{"formula": "YRh2NiB", "sg": "P2/m", "case": "silver replacing nickel (AgNi), site fraction 1/6", "xc": "GGA-PBEsol", "ΔE_sub [eV]": 1.2}